Calculations on the H<sub>i</sub>–S<sub>O</sub> pair in monoclinic HfO<sub>2</sub> [#14] (on the O site with 3 Hf neighbours at a mean 2.08 Å, net spin 0 μB at charge +1 and 1 μB at charge 0) with DFT (r2SCAN) (remark: one charge is never the lowest (negative U)) yield a ΔQ (+1/0) of 2.03 amu^½ Å and a ΔR<sub>max</sub> between charge states +1 and 0 of 0.17 Å. With r2SCAN on r2SCAN+rVV10 geometries, we obtain for a surface O atom (bonded to H and Si, and to In of the adsorbate; donating an H bond to N; 1.0 Å below the adsorbate-free surface's top heavy atom) beside intact adsorbed InMe3 on amorphous Si<sub>2</sub>N<sub>2</sub>O terminated with 1.7 NH<sub>2</sub>, 3.4 OH and 3.4 NH per nm² (coverage 0.85 per nm²) (remark: one small patch, and a learned potential made the glass; the surface is metastable, as it has a lower form) a ground-state partial charge on O from Bader analysis of -1.48 e and a Bader charge of O with the core hole (hole charge included) of -0.91 e. With r2SCAN on HSE06 geometries, we obtain for the Cu<sub>i</sub>–La<sub>Al</sub> pair in alpha-Al<sub>2</sub>O<sub>3</sub> (charge 0, spin 1/2, about C1 symmetry, nucleus: Al with 6 O at 1.77 to 2.11 Å, 4.08 Å from the atom with the most spin) (remark: this charge is never the stable one) a ²⁷Al quadrupolar coupling constant of -14.9 MHz and a N↑ − N↓ in the atom's Voronoi cell of 0.006 electrons. Calculations on an N vacancy with added 2 H near the interface of Si3N4 on Si(001) (3.7 Å into the amorphous Si3N4 from interface 1) with hybrid DFT (HSE06) (remark: one site in one model; the passivant doesn't stay bonded at the defect; not checked against measurements) yield a binding energy of 2 H relative to free atoms (positive = bound), in charge state +1 before and after of 5.23 eV, a binding energy relative to 2 free H atoms (positive if bound), Fermi level at the VBM of Si of 5.23 eV and a binding energy relative to 2 free H atoms (positive if bound), Fermi level at mid-gap of Si of 5.23 eV. With optB88-vdW//rev-vdW-DF2, we obtain for adsorbed HCN on the Si-terminated (10-12) surface of NbSi<sub>2</sub> at a preadsorbed Si coverage of 3.9 atoms nm⁻² (1.53 nm² cell) (remark: the same calculation in rev-vdW-DF2 missed its lab check on clean surfaces; the search may have missed a lower arrangement of the layer) an adsorption energy (negative values indicate binding) of -1.60 eV. Calculations on the reaction MoCp2Cl2* → MoCp2Cl* + Cl* on Mo(110) precovered with 1.7 (Cp) per nm² (1.75 nm² cell) with harmonic transition-state theory on rev-vdW-DF2 (remark: this method missed its lab check on clean surfaces' barriers; the path may rise further; any barrier to entering the layer is left out; only an estimate, as no saddle converged; may be too fast, as any rise to the separated fragments isn't counted; further bonds break past the saddle) yield a log10 γ (reaction probability per gas-phase collision with the surface, no blocking by the layer, 300 °C) of 0.0. With DD-RSH-CAM, we obtain for the P<sub>S</sub> defect in zincblende SZn (remark: this method missed its lab check) a minimum stable charge q<sub>min</sub> of -1 e. With r2SCAN+rVV10//rev-vdW-DF2, we obtain for CH<sub>3</sub>CH<sub>2</sub>OH(ads) on Ru(0001) at a preadsorbed hfac coverage of 1.3 nm⁻² (1.59 nm² cell, hfac: hexafluoroacetylacetonate) (remark: the same calculation in rev-vdW-DF2 missed its lab check on clean surfaces) an adsorption energy (negative values indicate binding) of -1.50 eV. With r2SCAN+rVV10, we obtain for the band of the O-H stretch of weakly hydrogen-bonded OH bonded to Si (the lower in wavenumber of 2 such; one mode per cell) at the reacting site before the step O-Hf(C5H5)2Cl* + H2O → O-Hf(C5H5)2(OH)* + HCl (earlier: HfCp2Cl2 binds at O-H and loses Cl as HCl) on Q³ α-cristobalite SiO<sub>2</sub>(101) surface (4.9 SiOH nm⁻²) (1.6 nm² cell) (remark: not checked against measurements) an infrared band strength per cell for out-of-plane polarisation of 100 km/mol. With DFT (r2SCAN), we obtain for a Zn atom (bonded to 5 O; 3.37 Å from the defect) at an O vacancy holding one H (charge -1; as H on metal; the missing O was bonded to 4 In; nearest metals In at 1.7 Å, In at 2.4 Å, In at 2.4 Å, In at 2.8 Å and Zn at 3.4 Å) in amorphous indium zinc oxide with an atomic In:Zn ratio of 5:1 (remark: not checked against measurements; a learned potential made the glass; metals trap two of the electrons, and in HSE06 such forms are almost never as stable as charge +1; without the cell's charged background, about 0.2 eV higher per unit of positive charge; with the core hole its sign may differ) a Zn 1s binding energy shift without final-state effects, relative to the Zn average in the defect-free film of -0.44 eV and an initial-state zinc 1s core-electron binding energy minus that of the same atom without the defect of 0.14 eV. Calculations on an O atom (bonded to 1 In and 2 Ga; 3.39 Å from the defect) at an O vacancy holding one H (charge -1; as H on metal; the missing O was bonded to 1 In and 2 Ga; nearest metals Ga at 1.7 Å, In at 1.8 Å, Ga at 2.1 Å, Ga at 3.0 Å and Ga at 3.5 Å) in a-In–Ga–Zn–O with cation ratio In:Ga:Zn = 2:3:1 with DFT (r2SCAN) (remark: not checked against measurements; a learned potential made the glass; the structure isn't a minimum in HSE06; metals trap two of the electrons, and in HSE06 such forms are almost never as stable as charge +1; includes a lasting rearrangement of the glass; without the cell's charged background, about 0.2 eV higher per unit of positive charge; with the core hole its sign may differ) yield an O 1s binding energy shift without final-state effects, relative to the O average in the defect-free film of 0.26 eV and an initial-state oxygen 1s core-electron binding energy minus that of the same atom without the defect of -0.07 eV. With hybrid DFT (HSE06), we obtain for interstitial Al in wurtzite AlN [P63mc] (net spin 0 μB at charge +1 and 1 μB at charge 0) (remark: such values missed their lab check) an energy released on relaxing charge state +1 from the equilibrium geometry of charge state 0 to its own of 0.97 eV, a Huang–Rhys factor in charge state +1, starting from the geometry of charge state 0 of 25, an effective phonon energy at charge +1, +1/0 configuration coordinate of 34 meV, an energy released on relaxing charge state 0 from the equilibrium geometry of charge state +1 to its own of 0.88 eV, a Huang–Rhys factor in charge state 0, starting from the geometry of charge state +1 of 20 and an effective phonon energy at charge 0, +1/0 configuration coordinate of 38 meV. With DFT (r2SCAN), we obtain for the Ni<sub>Ti</sub> defect in anatase O<sub>2</sub>Ti (charge 0) (remark: metastable, as the same atoms form a lower defect) an O Bader charge averaged over 6 atoms located 1.9 Å from the center of the defect of -1.03 e, a Ti Bader charge averaged over 4 atoms located 3.0 Å from the center of the defect of 2.34 e, a Ti Bader charge averaged over 2 atoms located 3.7 Å from the center of the defect of 2.34 e, a Ti Bader charge averaged over 2 atoms located 3.8 Å from the center of the defect of 2.34 e, a net atomic charge from Bader analysis for one O atom 3.9 Å from the center of the defect of -1.17 e and an O Bader charge averaged over 2 atoms located 4.2 Å from the center of the defect of -1.17 e. Calculations on an In atom (bonded to 6 O; 3.81 Å from the defect) at an O vacancy with one H 2.7 Å away (charge -1; as H on metal; the missing O was bonded to 1 In, 1 Ga and 1 Zn; the metals nearest to the vacant site are Ga at 1.6 Å, Zn at 1.7 Å, In at 2.3 Å, Zn at 3.2 Å and Zn at 3.7 Å) in amorphous In-Ga-Zn oxide (In:Ga:Zn = 5:1:6) with DFT (r2SCAN) (remark: such values missed their lab check, which had only other elements; a learned potential made the glass; it may ionize in a larger cell; metals trap two of the electrons, and in HSE06 such forms are almost never as stable as charge +1) yield a ¹¹⁵In NMR quadrupolar coupling parameter C_Q of -156 MHz and a quadrupolar asymmetry of 0.59. Calculations on the gas-phase dissociation La(OH)(OEt)2 → La(OEt)2 + OH with PBE0-D3(BJ)//ωB97X-D3(BJ) (remark: not checked against measurements) yield a bond dissociation energy at 0 K of 4.95 eV. Calculations on ferroelectric orthorhombic HfO<sub>2</sub> (space group Pca21) with 1.56% of the anion sites occupied by N and 1.56% by H (stress-free, Hf32O62NH cell, single domain, axis 1 the long one and 3 along the polarization as counted from fluorite) with DFT (r2SCAN) (remark: not checked against measurements) yield an elastic modulus C11 of 393 GPa, an elastic modulus C22 of 414 GPa, an elastic modulus C33 of 413 GPa, an elastic modulus C23 of 135 GPa, an elastic modulus C13 of 114 GPa and an elastic modulus C12 of 148 GPa. Calculations on an O atom (bonded to 1 In, 1 Ga and 2 Zn at 1.98 to 2.19 Å) in a-In–Ga–Zn–O with cation ratio In:Ga:Zn = 2:1:2 (defect-free, quenched sample 5) with DFT (r2SCAN) (remark: such values missed their lab check; a learned potential made the glass) yield a ¹⁷O QCC (C_Q) of 2.39 MHz and a quadrupolar asymmetry of 0.79. Calculations on the gas-phase dissociative electron attachment e⁻ + CoCp(C2Me2)(CO) → CoCp(CO)⁻ + MeC≡CMe (C2Me2: 2-butyne) with ωB97M-V//ωB97X-D3(BJ) (remark: not checked against measurements; the double hybrid and the other functionals disagree; spin-contaminated) yield a 0 K thermochemical limit for the reaction of -0.11 eV. With r2SCAN+rVV10//rev-vdW-DF2, we obtain for the reaction SiH3CH3* → CH3* + SiH3* on Si-terminated tetragonal WSi2(112) precovered with 16.9 F per nm² (1.24 nm² cell) (remark: the same calculation in rev-vdW-DF2 missed its lab check on clean surfaces' barriers; the layer has a lower arrangement that the search missed; the barrier may be too high, as the path starts above the reactants' lowest state; the surface itself rearranges; counts from the reactant's rearranged layer; the top may be too high, as its layer is in a higher form than the reactant's; may include a further rebuilding of the surface; only an estimate, as no saddle converged) a transition-state level on the energy profile, with the gas-phase reactant as zero of 5.70 eV. With PBE0-D3(BJ)//ωB97X-D3(BJ), we obtain for the gas-phase dissociation As(iPr)3 → As(iPr)2 + iPr (remark: not checked against measurements) a bond dissociation energy at 0 K of 2.32 eV. Calculations on an O atom (bonded to 4 Zn; 2.77 Å from the defect) at interstitial H (charge -1; as H on metal; nearest metals Zn at 1.7 Å, In at 1.9 Å, In at 2.8 Å, Zn at 2.8 Å and Zn at 2.9 Å) in amorphous indium zinc oxide with an atomic In:Zn ratio of 1:5 with DFT (r2SCAN) (remark: not checked against measurements; a learned potential made the glass; usually not the lowest form at this charge; without the cell's charged background, about 0.2 eV higher per unit of positive charge; with the core hole its sign may differ) yield an O 1s binding energy shift without final-state effects, relative to the O average in the defect-free film of -0.29 eV and an initial-state oxygen 1s core-electron binding energy minus that of the same atom without the defect of -0.18 eV. Calculations on an ordered monolayer of the aminosilane C22H49NSi (O-H* + R-SiMe2(NMe2) → O-SiMe2R* + HNMe2, R = octadecyl) on hydroxylated rutile SnO2(110), with 4.7 terminal OH and 4.7 bridging OH per nm² (3.11 molecules per nm², 2 per cell) with BEEF-vdW on rev-vdW-DF2 geometries (remark: not checked against measurements; sensitive to the slab's thickness) yield a SAM formation energy per molecule vs the unfunctionalized surface and gas-phase precursor (negative if exothermic) of -1.22 eV. With DFT (PBEsol), we obtain for monoclinic P21/c HfO<sub>2</sub> co-doped with Sr (3.12%) and Ta (6.25%) on the cation sublattice (stress-free, one quasi-random Hf29Ta2SrO64 cell) (remark: not checked against measurements) a short lattice constant of the pseudocubic cell of 5.105 Å, an intermediate edge length of the pseudocubic cell of 5.186 Å and a largest pseudocubic lattice parameter of 5.273 Å. Calculations on the hydrogen interstitial (H_i) in the vicinity of the monolayer WSe<sub>2</sub>/a-HfO<sub>2</sub> interface (0.4 Å into the monolayer WSe2 from interface 2, bonded to 1 O at charge +1, bonded to 2 Hf at charge -1) with HSE06+D3(BJ) (remark: one site in one model; one charge is only metastable; its depth differs with its charge; this method missed its lab check) yield an E<sub>t</sub> − E<sub>V</sub> (+1/-1, ML WSe<sub>2</sub>) of 1.82 eV, a (+1/-1) charge transition level relative to the monolayer WSe<sub>2</sub> CBM, measured downward of -0.07 eV, an ε(+1/-1) − E<sub>VBM</sub>, a-HfO<sub>2</sub> of 4.11 eV and a separation between the amorphous HfO<sub>2</sub> conduction-band edge and the +1/-1 trap level, E<sub>C</sub> − E<sub>t</sub> of 1.45 eV. With HSE06 on r2SCAN geometries, we obtain for a Ga atom (bonded to 4 O; 3.37 Å from the defect) at an O vacancy (charge +2; the missing O was bonded to 2 Ga and 1 Zn; nearest metals Ga at 2.0 Å, Ga at 2.1 Å, Zn at 2.5 Å, Ga at 3.3 Å and Ga at 3.4 Å) in amorphous gallium zinc oxide with an atomic Ga:Zn ratio of 1:1 (remark: such values missed their lab check; a learned potential made the glass; the sign means little, as η is near 1) a ⁷¹Ga quadrupole coupling C_Q (eQV_zz/h) of 12.5 MHz. With LAK on r2SCAN geometries, we obtain for a Ga atom (with a share of the trapped electrons; neighbours O at 1.87, 1.99 and 2.07 Å; nearest metal In at 2.62 Å; 1.78 Å from the defect) at an O vacancy holding one H (charge -1; as H on metal; the missing O was bonded to 2 In and 1 Ga; nearest metals In at 1.6 Å, Ga at 1.8 Å, In at 2.5 Å, Ga at 3.1 Å and Ga at 3.3 Å) in amorphous indium gallium oxide with an atomic In:Ga ratio of 1:2 (remark: such values missed their lab check; a learned potential made the glass; metals trap two of the electrons, and in HSE06 such forms are almost never as stable as charge +1) a ⁷¹Ga quadrupole coupling C_Q (eQV_zz/h) of -41.6 MHz and a quadrupolar asymmetry of 0.15. With rev-vdW-DF2, we obtain for the cleavage of HCOOH* into CHOH* and O* on the (111) face of rhodium predosed with 2.5 Me-amd per square nanometre (1.57 nm² cell, Me-amd: N,N'-dimethylacetamidinate) (remark: the barrier may be too high, as the path starts above the reactants' lowest state) an oxygen-carbon distance in the activated complex (bond being broken) of 2.05 Å, a magnitude of the TS imaginary frequency with the slab atoms held fixed of 390 cm^-1, a net adsorbate charge at the transition state from Bader analysis of -0.67 e and a zero-point energy contribution to the forward activation barrier of -0.04 eV. With r2SCAN+rVV10, we obtain for a single Ni atom adsorbed at an A-type, square-microfaceted step of Pt(111) (remark: the slab's magnetism may be an artefact) an energy at the lower step edge relative to the terrace of -0.881 eV. Calculations on a surface O atom (bonded to H and 3 La, and to Zr of the adsorbate; donating an H bond to O; 0.1 Å below the adsorbate-free surface's top heavy atom) beside the adsorbed product of the step O-Zr(NMe2)3* + H2O → O-Zr(NMe2)2(OH)* + HNMe2 (earlier: Zr(NMe2)4 binds at O-H and loses NMe2 as HNMe2) on hydroxylated h-La<sub>2</sub>O<sub>3</sub>(0001) with 10.0 OH nm⁻² (coverage 0.83 per nm²) with HSE06 ΔSCF on r2SCAN+rVV10 geometries (remark: its lab check passed, but had no case like this; one of several forms of this termination; the surface is metastable, as it has a lower form; the product may have lower forms; a little less sure, as it converged slowly) yield a binding energy E<sub>b</sub> of the oxygen 1s level with respect to the vacuum level of the surface without adsorbates (calibrated to one measured line) of 534.11 eV. With DFT (r2SCAN), we obtain for self-trapped holes (a peroxide at charge +2) in amorphous Ga-Zn oxide (Ga:Zn = 5:1) (on atoms within a few Å of an O site at the top of the valence band, originally bonded to Ga at 1.82 Å, Ga at 1.86 Å, Ga at 1.92 Å) (remark: a learned potential made the glass; not checked against measurements, and a related check on crystals missed; one site in one model; the holes would rather be in the valence band) a (+2/0) charge transition level below the CBM of 2.39 eV and a (+2/0) charge transition level above the VBM of -0.08 eV. With LC-ωPBE-D3(BJ)/SMD//B3LYP-D4, we obtain for the reaction of the OH⁻ anion with Si(OSiH<sub>3</sub>)F<sub>2</sub>–OSiH<sub>3</sub> (model compound for SiO<sub>2</sub>) that cleaves the Si–O linkage in water (1 further explicit water, etchant at 1 mol/L, associative path) (remark: this method missed its lab check; with so few waters the separated reactants lie too high, so the etchant seems too reactive) a G<sub>rel</sub> of the reactant complex (RC) at 25 °C, with the infinitely separated reactants set to zero of 27.9 kJ/mol, a ΔG(INT) vs. separated reactants (adduct, 25 °C) of -80.1 kJ/mol, a G<sub>rel</sub> of transition state 2 (H transfer and Si–O bond rupture, 25 °C, zero at the isolated reactants) of -12.4 kJ/mol and a relative Gibbs energy of the post-reaction complex (25 °C, separated reactants as zero) of -70.0 kJ/mol. Calculations on In replacing P near the interface of Al<sub>2</sub>O<sub>3</sub> on In-terminated InP(001) (4.7 Å into the InP from interface 2, the lower cation-terminated (001) face of InP against Al2O3, at a site bonded to 4 In) with HISS (remark: one site in one model; includes a wider rearrangement of the stack; not converged with the cell's size; the same calculation in HSE06 missed its lab check) yield an E(+4/+3) − E<sub>V</sub>, with E<sub>V</sub> of InP of 0.35 eV and an E(+3/+2) − E<sub>V</sub>, with E<sub>V</sub> of InP of 0.51 eV.